DFT results

trigonal Si3N4 (silicon nitride) (space group P31c, trigonal), α-Si3N4-type structure, pulled along [10-10], all other stress components zero by DFT-r2SCAN → distance between the Si-N neighbours that the load stretches most (at 0% tensile strain) 1.729 Å, distance between the Si-N neighbours that the load stretches most (at 1% tensile strain) 1.738 Å, distance between the Si-N neighbours that the load stretches most (at 2.5% tensile strain) 1.751 Å, distance between the Si-N neighbours that the load stretches most (at 5% tensile strain) 1.776 Å, distance between the Si-N neighbours that the load stretches most (at 7.5% tensile strain) 1.806 Å, distance between the Si-N neighbours that the load stretches most (at 10% tensile strain) 1.843 Å